Simulation summary

## Bi4Ru6O19 (R3), no spin
r²SCAN results
density: 8.01 g/cm³
cohesive energy: 4.61 eV/atom
states at Fermi level: 0.387 per eV per atom

## TiTe5 (#63)
r²SCAN+D4 results
calculated band gap: 0.00 eV

## γ-Ca2SiO4 (#62)
HSE06, on the structure from r²SCAN+U, of the electrons alone, at long wavelengths results
refractive index in HSE06: 1.648
birefringence in HSE06: 0.021
lab value: refractive index = 1.654 (γ, at 589 nm, greatest principal value), size of the birefringence = 0.012 (γ)

## Co2GeAs (P21/c)
r²SCAN results
formation energy: -0.17 eV/atom